* PtAsS<sub>4</sub> (No. 12): r2SCAN+rVV10 elastic constant (C46) -5.4 GPa
* C20H22Ag2F12O4S4 (P-1): r2SCAN+rVV10 elastic constant (C11) 25.1 GPa, elastic constant (C12) 7.0 GPa, elastic constant (C13) 8.8 GPa, elastic constant (C22) 17.7 GPa, elastic constant (C23) 12.5 GPa, elastic constant (C33) 23.9 GPa